DFT results

TaPtAl(100) surface (F-43m) by DFT-r2SCAN (remark: may be polar) → surface energy 2.60 J/m2